Calculated properties

We ran r2SCAN on the Pd₃Se₄ (311) surface in Fd3̄m and found that its work function is 5.44 eV.
When Ca₄Pd₃C₁₂ in P3̄m1 is calculated with r2SCAN, the volume is 13.8 Å³/atom.